[LDA] As1 Hf1 Rh1 [No. 62]: density of states N(E) averaged over approximately EF ± 0.4 eV = 0.270 states/eV per atom
[PBEsol] Al4 Co3 Pt1 [No. 123], Si incorporated on the Al sublattice, substituted fraction x = 1/16: density of states N(E) averaged over approximately EF ± 0.4 eV = 0.484 states/eV per atom
[HSE06] InPd4Sb3 [Imm2]: density of states N(E) averaged over approximately EF ± 0.4 eV = 0.321 states/eV per atom
[MS-PBEl] MoN [P63/mmc], Zn substituting for Mo (site 1 of 2), 25% Zn: density of states N(E) averaged over approximately EF ± 0.4 eV = 0.262 states/eV per atom
[PBEsol] Mo8 Ti1 V3 [No. 115]: density of states N(E) averaged over approximately EF ± 0.4 eV = 1.164 states/eV per atom, spin polarisation in the vicinity of the Fermi level = 9.49 %, maximum spin magnetic moment on a single atom = 0.572 μ_B
[WC] β1-Cu3Al [Fm-3m], Pd substituting for Al, 1 in 8: density of states N(E) averaged over approximately EF ± 0.4 eV = 0.273 states/eV per atom
[r2SCAN] In1 Pd3 [No. 221], Sn incorporated on the In sublattice, substituted fraction x = 1/8: density of states N(E) averaged over approximately EF ± 0.4 eV = 0.682 states/eV per atom
[r²SCAN+SOC] Ag4 Cu1 In1 [No. 156]: density of states N(E) averaged over approximately EF ± 0.4 eV = 0.268 states/eV per atom
[rev-vdW-DF2] Hf1 S2 Sn1 Te2 [No. 156]: density of states N(E) averaged over approximately EF ± 0.4 eV = 0.347 states/eV per atom
[MS-B86bl] Co1 Pt1 Ru1 Ta1 [No. 47]: density of states N(E) averaged over approximately EF ± 0.4 eV = 0.587 states/eV per atom
[HSE06] Ni2B [I4/mcm], Al substituting for B, 25% Al (remark: doubtful: the k-mesh, or the interpolation on it, may be too coarse): density of states N(E) averaged over approximately EF ± 0.4 eV = 0.365 states/eV per atom
[HSE06] Mo2 Nb1 W5 [No. 139], neutral Nb-on-Mo antisite, calculated in a cell of 32 atoms: density of states N(E) averaged over approximately EF ± 0.4 eV = 0.340 states/eV per atom
[r2SCAN] Mo8 Nb1 [No. 139]: density of states N(E) averaged over approximately EF ± 0.4 eV = 0.565 states/eV per atom
[r2SCAN] YPt6Ga [P4/mmm], Li substituting for Ga, 1 in 4: density of states N(E) averaged over approximately EF ± 0.4 eV = 0.629 states/eV per atom
[HSE06] Au1 Cu5 Zn2 [No. 55], neutral Zn vacancy, calculated in a cell of 32 atoms: density of states N(E) averaged over approximately EF ± 0.4 eV = 0.223 states/eV per atom
[optB86b-vdW+U] Gd1 O4 V2 [No. 141], Ta incorporated on the Gd sublattice, substituted fraction x = 1/4 (remark: not the ground state): density of states N(E) averaged over approximately EF ± 0.4 eV = 0.521 states/eV per atom, spin polarisation in the vicinity of the Fermi level = 37.87 %, net spin magnetic moment per cell = 35.17 μ_B, maximum spin magnetic moment on a single atom = 6.861 μ_B
[MVS] δ-Pd2Al3 [P-3m1], Be substituting for Pd, 1 in 18: density of states N(E) averaged over approximately EF ± 0.4 eV = 0.218 states/eV per atom
[r²SCAN+SOC] La2 Rh3 Zn1 [No. 166], neutral Rh vacancy, calculated in a cell of 24 atoms: density of states N(E) averaged over approximately EF ± 0.4 eV = 0.473 states/eV per atom
[HSE06] Au1 In1 Ni2 Sb1 [No. 156]: density of states N(E) averaged over approximately EF ± 0.4 eV = 0.320 states/eV per atom
[r2SCAN] Ag1 Ba4 In1 [No. 123], Cu incorporated on the Ag sublattice, substituted fraction x = 1/4: density of states N(E) averaged over approximately EF ± 0.4 eV = 1.002 states/eV per atom
[r2SCAN] Ca1 Pd1 Rh1 Y1 [No. 216], neutral Pd-on-Ca antisite, calculated in a cell of 32 atoms: density of states N(E) averaged over approximately EF ± 0.4 eV = 0.444 states/eV per atom
[r2SCAN] Hf3Pt4Si4 [C2/m]: density of states N(E) averaged over approximately EF ± 0.4 eV = 0.282 states/eV per atom
[HSE06] Ba1 Rh2 Zn1 [No. 166], Ag incorporated on the Rh sublattice, 6.25% Ag doping: density of states N(E) averaged over approximately EF ± 0.4 eV = 0.311 states/eV per atom
[HISS] Pd6CuGa [P4/mmm], neutral Pd-on-Ga antisite, 32-atom cell: density of states N(E) averaged over approximately EF ± 0.4 eV = 0.626 states/eV per atom
[HSE06] Mn1 O8 Ru1 Sr4 [No. 65], N incorporated on the O sublattice (next to 1 Mn), substituted fraction x = 1/16 (remark: not the ground state): density of states N(E) averaged over approximately EF ± 0.4 eV = 0.059 states/eV per atom, net spin magnetic moment per cell = 12.04 μ_B, maximum spin magnetic moment on a single atom = 3.050 μ_B
[TASK] B1 Mg2 Pd4 Pt2 [No. 139]: density of states N(E) averaged over approximately EF ± 0.4 eV = 0.405 states/eV per atom
[HISS] Au3 Lu1 Pd1 [No. 8]: density of states N(E) averaged over approximately EF ± 0.4 eV = 0.298 states/eV per atom
[HSE06] CaRh4P3 [P4/mmm]: density of states N(E) averaged over approximately EF ± 0.4 eV = 0.260 states/eV per atom
[rVV10] Co2AlSi2 [P-3m1], Sn substituting for Al, 1 in 9: density of states N(E) averaged over approximately EF ± 0.4 eV = 0.328 states/eV per atom
[HSE06] Ir2 La5 Sn1 [No. 69], Pb incorporated on the Sn sublattice, substituted fraction x = 1/4: density of states N(E) averaged over approximately EF ± 0.4 eV = 0.787 states/eV per atom
[PBEsol] Rh4NiAuGa2 [P4/mmm], Al substituting for Ga (next to 4 Ni and 8 Rh), 1 in 8: density of states N(E) averaged over approximately EF ± 0.4 eV = 1.030 states/eV per atom, spin polarisation in the vicinity of the Fermi level = -7.98 %, net spin magnetic moment per cell = 6.08 μ_B, maximum spin magnetic moment on a single atom = 0.678 μ_B
[HSE06+D3(BJ)] Ti3S5Te [P3m1], neutral S vacancy (site 5 of 5), 36-atom cell: density of states N(E) averaged over approximately EF ± 0.4 eV = 0.334 states/eV per atom